We ran r²SCAN on intermetallic Y$_{6}$Ir$_{5}$Au (space group Immm) (remark: metallic, and in good metals electrons carry most of the heat) and found that its bulk modulus divided by modulus of rigidity is 2.93, its longitudinal sound velocity v$_{L}$ is 4.07 km/s, its shear sound velocity is 1.97 km/s, its mean sound velocity v$_{m}$ is 2.22 km/s, its T$_{D}$ is 241 K and its κ$_{ph}$,min is 0.60 W/mK.

We ran r²SCAN on MgCr$_{2}$V$_{2}$S$_{8}$ (magnesium chromium vanadium sulfide) (space group Imm2) and found that its bulk modulus divided by modulus of rigidity is 2.47, its longitudinal sound velocity v$_{L}$ is 5.56 km/s, its shear sound velocity is 2.85 km/s, its mean sound velocity v$_{m}$ is 3.19 km/s, its T$_{D}$ is 358 K and its κ$_{ph}$,min is 0.89 W/mK.

When Zr$_{5}$CoSb$_{3}$ (zirconium cobalt antimonide) (space group P6$_{3}$/mcm) is calculated with r²SCAN (remark: metallic, and in good metals electrons carry most of the heat), the bulk modulus divided by modulus of rigidity is 1.71, the longitudinal sound velocity v$_{L}$ is 5.27 km/s, the shear sound velocity is 3.02 km/s, the mean sound velocity v$_{m}$ is 3.35 km/s, the T$_{D}$ is 364 K and the κ$_{ph}$,min is 0.83 W/mK.

When LiHg3 (space group P63/mmc) is calculated with r²SCAN (remark: metallic, and in good metals electrons carry most of the heat), the bulk modulus divided by modulus of rigidity is 4.30, the longitudinal sound velocity v$_{L}$ is 1.86 km/s, the shear sound velocity is 0.79 km/s, the mean sound velocity v$_{m}$ is 0.89 km/s, the T$_{D}$ is 95 K and the κ$_{ph}$,min is 0.25 W/mK.